Simulation summary

reactant complex of the gas-phase reaction MoCp2 + Si(OH)2(OSiH3)2 → MoH(OSi(OH)(OSiH3)2)Cp2, triplet; second reactant: a molecular model of a geminal silanol; surface modeled: silica; ωB97M-V//ωB97X-D3(BJ) (remark: not checked against measurements); enthalpy at 298 K relative to the separated reactants: -41.2 kJ/mol
product adduct in the gas-phase ligand-exchange reaction of MoF5 with TiCl4 to give MoClF4 and TiCl3F, total electron spin 1/2; r²SCAN-D4//ωB97X-D3(BJ) (remark: not checked against measurements); enthalpy at 298 K relative to the separated reactants: -59.0 kJ/mol
an intermediate of the gas-phase ligand exchange Si(OCH3)4 + SiH3N(CH3)2 → Si(N(CH3)2)(OCH3)3 + SiH3OCH3, singlet, with both the old and the new bonds; ωB97M-V//ωB97X-D3(BJ) (remark: not checked against measurements); enthalpy at 298 K relative to the separated reactants: 25.7 kJ/mol
the product complex of the gas-phase ligand exchange Ga(C2H5)(CH3)2 + Zn(C2H5)2 → Ga(C2H5)2(CH3) + Zn(C2H5)(CH3), singlet; ωB97M-V//ωB97X-D3(BJ) (remark: not checked against measurements); enthalpy at 298 K relative to the separated reactants: -34.9 kJ/mol
product complex in the Rh(PF3)4 + CH4 abstraction channel of the gas-phase RhH(PF3)4 + CH3 reaction, total electron spin 1/2; PW6B95-D3(BJ)//ωB97X-D3(BJ) (remark: not checked against measurements); enthalpy at 298 K relative to the separated reactants: -139.8 kJ/mol
ligand-exchange intermediate for RuCl2(CO)3(g) + Al(CH3)3(g) → Ru(CH3)Cl(CO)3(g) + Al(CH3)2Cl(g), S = 0, new bonds formed and old bonds not yet broken; PW6B95-D3(BJ)//ωB97X-D3(BJ) (remark: not checked against measurements); enthalpy at 298 K relative to the separated reactants: -163.9 kJ/mol
product adduct in the gas-phase ligand-exchange reaction of ZrCl4 with GeH4 to give ZrHCl3 and GeH3Cl, multiplicity: singlet; r²SCAN-D4//ωB97X-D3(BJ) (remark: not checked against measurements); enthalpy at 298 K relative to the separated reactants: 110.6 kJ/mol
encounter complex in the gas-phase protolytic reaction of W(CH3O)Cl4 with CH3OH yielding W(CH3O)2Cl3 and HCl, total electron spin 1/2; PBE0-D3(BJ)//ωB97X-D3(BJ) (remark: not checked against measurements; strong spin-orbit coupling is left out); enthalpy at 298 K relative to the separated reactants: -84.8 kJ/mol
pre-reactive complex for gas-phase ligand exchange between Mo(CH2CHCH2)4 and Zn(C2H5)2 to form Mo(CH2CHCH2)3(C2H5) and Zn(CH2CHCH2)(C2H5), multiplicity: singlet; r²SCAN-D4//ωB97X-D3(BJ) (remark: not checked against measurements); enthalpy at 298 K relative to the separated reactants: -24.2 kJ/mol
the product complex of the gas-phase abstraction RhH(PF3)4 + O → Rh(PF3)4 + OH, triplet; PBE0-D3(BJ)//ωB97X-D3(BJ) (remark: not checked against measurements); enthalpy at 298 K relative to the separated reactants: -126.3 kJ/mol
the product complex of the gas-phase abstraction Co(tmeda)Cl2 + NH2 → Co(CH3N(CH3)CH2CHN(CH3)CH3)Cl2 + NH3, triplet; tmeda: tetramethylethylenediamine; ωB97M-V//ωB97X-D3(BJ) (remark: not checked against measurements; spin-contaminated); enthalpy at 298 K relative to the separated reactants: -119.1 kJ/mol
pre-reactive complex for gas-phase ligand exchange between Mo(CH3)2F4 and Al(CH3)3 to form Mo(CH3)3F3 and Al(CH3)2F, multiplicity: singlet; PBE0-D3(BJ)//ωB97X-D3(BJ) (remark: not checked against measurements); enthalpy at 298 K relative to the separated reactants: -56.6 kJ/mol